Computed values

According to r2SCAN, the (110) surface of LuAlSi (Cmcm) (14.7 Å film) has a work function of 4.24 eV. According to rVV10, a 2D form of monoclinic Pt2VMoSe8 (P2, #3) (1-layer slab) has a largest spin moment on one atom of 0.919 μB. At the r2SCAN level, a Sb-for-Cd substitution (Sb_{Cd}) (next to 4 Se) in trigonal Cd3Se2Te (P31m, #157) (1 out of 18) shows a net spin moment of the cell of 1 μB and a largest spin moment on one atom of 0.319 μB. At the PBEsol level, monoclinic Bi3AsTe3 (P21/m, #11) shows a volume of 32.6 Å³/atom. According to optPBE-vdW, a film with its surfaces parallel to the (0001) planes of AgRu2Y4 (~8 Å thick, indexed on the ordered crystal's axes, outermost Y replaced by La) has a calculated band gap of 0.00 eV. According to optB86b-vdW, the (001) surface of PdCuSn (I4/mmm) (6.8 Å film) (remark: doubtful: it includes the strain energy of another functional's geometry) has a surface energy of 0.95 J/m2. At the r2SCAN+rVV10 level, orthorhombic NiAl7Cu4O16 (C2221, #20) (intermediate pair) (remark: doubtful) shows a density of states within about 0.4 eV of the Fermi level of 0.211 states/eV per atom, a spin polarisation near the Fermi level of -95.99 %, a net spin moment of the cell of 6 μB and a largest spin moment on one atom of 0.793 μB. According to r2SCAN, a Mn-for-Al substitution (Mn_{Al}) in purple gold (AuAl2) (1 out of 16) has a lattice constant a of 6.017 Å, a mean distance from the doped site to its 4 nearest neighbours of 2.651 Å and a change in volume per atom of 0.585 %. According to HSE06, the (110) surface of Zr2MnRh (P4/mmm) (11.3 Å film) has a calculated band gap of 0.00 eV. At the OFR2 level, Ta2Pt9In (P4/mmm) shows a density of states within about 0.4 eV of the Fermi level of 0.646 states/eV per atom. According to vdW-DF-cx, Fe4Pt5Pd (P4/mmm) has a density of states within about 0.4 eV of the Fermi level of 0.877 states/eV per atom, a spin polarisation near the Fermi level of -27.27 % and a largest spin moment on one atom of 2.998 μB. At the rVV10 level, Bi substituting for Te in Ga4TeS3 (P3m1) (1 in 4) (remark: doubtful) shows a substitution energy of 0.86 eV. According to OFR2, a neutral vacant Hf site (Vac_{Hf}) (site 2 of 3) in rhombohedral Hf5Sc3N8 (R-3m, #166) (32-atom cell, chemical potentials of the pure elements) (remark: doubtful: it includes the strain energy of another functional's geometry) has a formation energy of 3.05 eV. According to LDA, orthorhombic Al5NiRh6 (Cmmm, #65) has a calculated band gap of 0.00 eV. According to OFR2, hexagonal AlTaTi6C4 (P-6m2, #187) has a density of states within about 0.4 eV of the Fermi level of 0.473 states/eV per atom. At the B3LYP level, tetragonal PdTb2BaO5 (P4/mbm, #127) (remark: doubtful) shows a calculated widest gap near the Fermi level of 4.116 eV. According to LDA+SOC, trigonal Co4MoNb (10-10) (P-3m1, #164) (film thickness 4.0 Å) (remark: doubtful: it includes the strain energy of another functional's geometry) has a surface energy of 3.14 J/m2. At the rSCAN level, monoclinic BiSn2SbTe5 (010) (Cm, #8) (film thickness 12.4 Å) shows an electron affinity of 3.98 eV. At the r2SCAN level, hexagonal Al3PdSc3Si2 (10-10) (P-62m, #189) (film thickness 11.4 Å) shows a mean distance to the nearest neighbour of 2.621 Å, a distance between the film's outermost nuclei of 10.29 Å and a shortest distance between two atoms of 2.528 Å. According to r2SCAN, a 2D form of rhombohedral Ta3CSe3 (R-3, #148) (1-layer slab) has a calculated band gap of 0.00 eV. According to r2SCAN+SOC, a Pb-for-Sn substitution (Pb_{Sn}) in tetragonal Bi2SnY4 (I-42d, #122) (1 out of 4) has a density of states within about 0.4 eV of the Fermi level of 0.874 states/eV per atom. At the DSH level, trigonal TiHf2Pb3O9 (P3m1, #156) shows a calculated widest gap near the Fermi level of 4.734 eV and a calculated gap between filled and empty levels of 4.734 eV. According to r2SCAN, the (001) surface of RbBS3 (P21/c) (11.2 Å film) has a surface energy of 0.35 J/m2. At the PBEsol level, a Hg-for-Ga substitution (Hg_{Ga}) (next to 4 Co and 4 Fe) in tetragonal Ga4Co3Fe (P4/mmm, #123) (1 out of 16) shows a density of states within about 0.4 eV of the Fermi level of 0.693 states/eV per atom, a spin polarisation near the Fermi level of -24.20 %, a net spin moment of the cell of 6.916 μB and a largest spin moment on one atom of 1.885 μB. At the LDA level, tetragonal HgPb2MgSe4 (I-42m, #121) shows a formation energy of -0.46 eV/atom. According to r2SCAN, a Fe-for-Mo substitution (Fe_{Mo}) in tetragonal MoLa2O5 (I4/m, #87) (1 out of 4) has a lattice constant a of 8.919 Å, a lattice constant c of 6.029 Å, a mean distance from the doped site to its 4 nearest neighbours of 1.884 Å and a change in volume per atom of -1.407 %. At the PBEsol+SOC level, tetragonal Mn2ZrP2 (100) (I4/mmm, #139) (film thickness 3.8 Å) shows a density of states within about 0.2 eV of the Fermi level of 0.856 states/eV per atom, a largest spin moment on one atom of 0.657 μB and a largest orbital moment on one atom, in size of 0.001 μB. According to LDA, neutral Nb on the Ti site (Nb_{Ti}) (next to 6 Al, 2 Nb and 6 Ti) in rhombohedral Al2Nb2Ti3 (R-3m, #166) (supercell size: 28 atoms) has a density of states within about 0.4 eV of the Fermi level of 1.101 states/eV per atom. At the MS-PBEl level, orthorhombic ZnFe5 (010) (Cmmm, #65) (film thickness 17.8 Å) shows a density of states within about 0.2 eV of the Fermi level of 0.727 states/eV per atom, a spin polarisation near the Fermi level of -20.07 % and a largest spin moment on one atom of 2.856 μB. At the HISS level, triclinic Zn11NiY (P-1, #2) shows a density of states within about 0.4 eV of the Fermi level of 0.283 states/eV per atom. At the r2SCAN+SOC level, a neutral vacant N site (Vac_{N}) (next to 2 Mo and 4 Ti) in tetragonal Mo2Ti2N3 (I4/mmm, #139) (35-atom cell, chemical potentials of the pure elements) shows a formation energy of 2.67 eV. According to PBEsol, the (11-20) surface of hexagonal iron (Fe) (P6/mmm, #191) (film thickness 9.5 Å) (remark: doubtful) has a density of states within about 0.2 eV of the Fermi level of 1.358 states/eV per atom, a spin polarisation near the Fermi level of -16.62 % and a largest spin moment on one atom of 2.152 μB.